compound & space group & method & remark & energy of mixing from Cs2PbSnBr6 and Cs2PbSnCl6 in the P4/mmm structure [meV/atom] \\
\hline
BrCl$_{5}$Cs$_{2}$PbSn & P4/mmm, no. 123 & PBE & doubtful: the cell and its end members may not have kept one structure & 1.871 \\